Calculated properties

We ran PBEsol ΔSCF on r2SCAN geometries on an interstitial H atom (Hᵢ) in hexagonal BN (at the measured lattice, charge +1, atom: B with 3 N at 1.42 to 1.53 Å, 2.0 Å from the defect) (remark: such values missed their lab check, which had only other elements) and found that its B 1s core-level binding energy shift from the defect-free crystal is 1.63 eV.